Calculated properties

Q: What does rev-vdW-DF2//r²SCAN+rVV10 give for the Si2H6/Si0.5Ge0.5(100) adsorption system, clean p(2×2) substrate with buckled dimers (coverage 0.82 per nm², reacted: split into SiH3 (on Si) and SiH3 (on Ge), 1 Si-Si bond opened) (remark: the same calculation in r2SCAN+rVV10 missed its lab check; one random arrangement of the alloy; other products may be lower)?
A: The energy change on reactive adsorption of the gas-phase molecule (negative if exothermic) is -1.89 eV.

Task: estimate the r²SCAN+rVV10 result for Zr(NMe2)4 adsorbed on bare W(110) (coverage 0.88 per nm², reacted: split into ZrC8H23N4 (on W) and H (on W), 2 C-H bonds opened and 1 Zr-H bond formed) (remark: this method missed its lab check; other products may be lower).
Answer: energy change on reactive adsorption of the gas-phase molecule (negative if exothermic) -5.27 eV

Q: What does ωB97M-V//r²SCAN+rVV10 give for SiH3Cl on a clean germanium (100) surface, p(2×2) reconstruction with asymmetric (buckled) dimers (coverage 0.78 per nm², reacted: split into SiH3 (on Ge) and Cl (on Ge), 1 Si-Cl bond opened) (remark: the same calculation in r2SCAN+rVV10 missed its lab check; other products may be lower)?
A: The energy change on reactive adsorption of the gas-phase molecule (negative if exothermic) is -1.58 eV.

Q: What does r²SCAN+rVV10 give for acetic acid adsorbed on bare bixbyite Y2O3(111) (coverage 0.52 per nm², reacted: split into C2H3O2 (on Y) and H (on O), 1 O-H bond opened) (remark: other products may be lower)?
A: The energy change on reactive adsorption of the gas-phase molecule (negative if exothermic) is -3.46 eV.

Task: estimate the r²SCAN+rVV10 result for adsorbed B2H6 on clean Pnma NiSi(010), with b the shortest cell edge (coverage 0.89 per nm², reacted: split into B2H5 (on Ni and Si) and H (on Si), 1 B-H bond opened) (remark: not checked against measurements; the thin slab distorts; the surface is metastable, as it has a lower form; other products may be lower).
Answer: energy change on reactive adsorption of the gas-phase molecule (negative if exothermic) -1.33 eV

Q: What does HSE06-D3//r²SCAN+rVV10 give for HfCl4 adsorbate on a clean amorphous Al2O3 substrate (coverage 0.90 per nm², reacted: split into HfCl3 (on Al and O) and Cl (on Al), 1 Hf-Cl bond opened) (remark: not checked against measurements; one small patch, and a learned potential made the glass; other products may be lower)?
A: The energy change on reactive adsorption of the gas-phase molecule (negative if exothermic) is -3.43 eV.

Q: What does RPBE-D3//r²SCAN+rVV10 give for Ta(NtBu)(NEt2)3 adsorbed on hydroxylated anatase TiO2(001), with 4.7 terminal OH per nm² (coverage 0.39 per nm², reacted: TaC16H40N4 (with H from the surface, unbound)) (remark: not checked against measurements; the real surface's reconstruction is left out; other products may be lower)?
A: The energy change on reactive adsorption of the gas-phase molecule (negative if exothermic) is -2.12 eV.

Task: estimate the r²SCAN+rVV10 result for ZrCl4/fluorinated w-ZnO(10-10) (11.9 F nm⁻²) (coverage 0.75 per nm², reacted: split into ZrF2Cl3 (with F2 from the surface, on O and Zn) and Cl (on Zn), 1 Zr-Cl bond opened) (remark: not checked against measurements; the surface is metastable, as it has a lower form; other products may be lower).
Answer: energy change on reactive adsorption of the gas-phase molecule (negative if exothermic) -2.85 eV

Task: estimate the rev-vdW-DF2 result for EtI adsorbed on bare Mo(110) (coverage 0.89 per nm², reacted: split into C2H5 (on Mo) and I (on Mo), 1 I-C bond opened) (remark: the same calculation in r2SCAN+rVV10 missed its lab check; other products may be lower).
Answer: energy change on reactive adsorption of the gas-phase molecule (negative if exothermic) -3.42 eV

Task: estimate the HSE06-D3//r²SCAN+rVV10 result for Hf(NEtMe)4 adsorbed on amorphous InGaZnO4 with 6.9 OH per nm² (coverage 0.43 per nm², reacted: HfC12H33N4 (with H from the surface, on Ga and O)) (remark: not checked against measurements; one small patch, and a learned potential made the glass; the surface is metastable, as it has a lower form; other products may be lower).
Answer: energy change on reactive adsorption of the gas-phase molecule (negative if exothermic) -3.56 eV

Q: What does RPBE-D3//r²SCAN+rVV10 give for clean AlN(10-10) with adsorbed ClF3 (coverage 1.08 per nm², reacted: split into Cl (on N) and 3 × F (on Al), 3 Cl-F bonds opened) (remark: not checked against measurements)?
A: The energy change on reactive adsorption of the gas-phase molecule (negative if exothermic) is -10.18 eV.

Task: estimate the vdW-DF2 result for AlMe3 adsorbed on bare Pt(111) (coverage 0.94 per nm², reacted: split into AlCH3 (on Pt) and 2 × CH3 (on Pt), 2 Al-C bonds opened) (remark: the same calculation in r2SCAN+rVV10 missed its lab check; counts from the monomer, though the vapour can be largely dimers; other products may be lower).
Answer: energy change on reactive adsorption of the gas-phase molecule (negative if exothermic) -2.68 eV

Q: What does ωB97M-V//r²SCAN+rVV10 give for SiH2 adsorbed on Si(100)-(2×1), with one OH and one H on each dimer, and every OH on the same side of the row (coverage 0.85 per nm², reacted: SiOH3 (with OH from the surface, on Si)) (remark: not checked against measurements; other products may be lower)?
A: The energy change on reactive adsorption of the gas-phase molecule (negative if exothermic) is -2.93 eV.

Q: What does r²SCAN+rVV10 give for XeF2 on chlorinated monoclinic HfO2(-111) with 2.3 terminal and 6.9 bridging Cl per nm² (coverage 0.76 per nm², reacted: split into Xe (unbound) and 2 × F (on Hf), 2 Xe-F bonds opened) (remark: not checked against measurements; other products may be lower)?
A: The energy change on reactive adsorption of the gas-phase molecule (negative if exothermic) is -3.33 eV.

Task: estimate the RPBE-D3//r²SCAN+rVV10 result for CF2 on a-SiO2 with 2.1 Me3SiO and 2.1 OH per nm² (coverage 0.69 per nm², reacted: CHF2 (with H from the surface, on C)) (remark: not checked against measurements; one small patch, and a learned potential made the glass; the surface is metastable, as it has a lower form; other products may be lower).
Answer: energy change on reactive adsorption of the gas-phase molecule (negative if exothermic) -2.58 eV

Task: estimate the RPBE result for F2 adsorbed on bare RuAl(110) (coverage 1.00 per nm², reacted: split into 2 × F (on Al and Ru), 1 F-F bond opened) (remark: the same calculation in r2SCAN+rVV10 missed its lab check).
Answer: energy change on reactive adsorption of the gas-phase molecule (negative if exothermic) -6.57 eV